Simulation summary

Calculations on a neutral S vacancy (site 5 of 5) in Pt5S5Se4Te in P3m1 (45-atom cell) with rev-vdW-DF2 yield a DOS within ~0.4 eV of EF of 0.276 states/eV per atom.
With r2SCAN meta-GGA, we obtain for PoS₃Sr₄ in Pm3̄m a harmonic average of the effective mass of holes over crystal directions of 0.417 mₑ, a modulus of rigidity (Hill average) of 29.36 GPa, a Young's modulus (Voigt–Reuss–Hill average) of 72.07 GPa, a largest normal-mode wavenumber at the simulation cell's Brillouin-zone center of 188.2 1/cm, an enthalpy of mixing ΔH_mix from the Fm3̄m end members SrPo and SrS of 127.2 meV per atom and a Voigt-Reuss-Hill Poisson ratio ν_VRH of 0.227.
Calculations on As₃B₅Sb₂ in C2 with r2SCAN meta-GGA yield a unit-cell edge length a of 11.09 Å, a lattice parameter b of 4.971 Å and a lattice constant c of 7.846 Å.
With r2SCAN meta-GGA, we obtain for Al₂C₄Ti₃W₃ in P3m1 a formation energy of -0.5 eV atom⁻¹.
With r2SCAN meta-GGA, we obtain for the (101̄0) surface plane of CrNbSi in P6̄2m (22.8-Å-thick slab) a net spin moment of 0.2 Bohr magnetons per atom.
Calculations on a neutral Ta vacancy (V(Ta)) in Ni₃Ta in Pm3̄n (32-atom simulation cell, Ni-rich chemical potentials) with r2SCAN meta-GGA yield a defect formation enthalpy ΔHf of 3.5 eV.
Calculations on Au replacing Cd (Au(Cd)) in AgCdCuS₄Si in I4̄ (1 of 4 replaced) with r2SCAN meta-GGA yield a ΔE_sub of 1.9 eV.
Calculations on V substituting for Ti in Fe2TiO5 in C2/c (1 in 4) with r2SCAN meta-GGA yield a unit-cell edge length a of 10.10 Å, a lattice parameter b of 4.992 Å, a lattice constant c of 7.007 Å, an average bond length at the dopant site (6 nearest neighbors) of 1.937 Å and a change in cell volume per atom of -0.620 %.
With DFT (PBEsol), we obtain for the (001) surface plane of AuCsTe in Pmma (21.8-Å-thick slab) an EA of 2.4 eV.
With DFT (PBEsol), we obtain for N replacing C (N(C)) (site 6 of 8) in C₈Si₅W₃ in Pm (1 of 16 replaced) (remark: doubtful: the cells may differ in a second way, such as a distortion that only some of them made, so their differences needn't come from the stated change) a ΔE_sub of -1.2 eV.
With SCAN+rVV10, we obtain for a neutral Ga vacancy (V(Ga)) (site 1 of 2) in Ba₂Ga₃Si in Fmmm (24-atom supercell, referenced to the pure elements) (remark: doubtful: it includes the strain energy of another functional's geometry) a defect formation enthalpy ΔHf of 2.0 eV.
Calculations on a neutral O vacancy (V(O)) in O₃SnZr in R3̄ (supercell size: 40 atoms) with CAM-B3LYP yield a calculated occupied-unoccupied gap of 4.464 eV.
With DFT (PBEsol), we obtain for Nb2Fe3Al in P63/mmc a polycrystalline longitudinal elastic wave velocity vl of 6.672 km/s, a shear sound speed (polycrystalline) of 3.682 km/s and a θD from elastic constants of 516.4 K.
Calculations on Ge₃Sc in Cmcm with SevenNet-l3i5 (machine-learned potential) yield a formation energy of -0.4 eV atom⁻¹.
Calculations on the (001) surface plane of AuCuIn in I4/mmm (20.4-Å-thick slab) with r2SCAN meta-GGA (remark: doubtful) yield a work function φ of 4.3 eV.
With MGGAC, we obtain for I₃Ru in P3̄1m a DOS within ~0.2 eV of EF of 0.788 states/eV per atom, a spin polarization near the Fermi level of -91.23 % and a maximum local spin moment of 0.629 μ_B.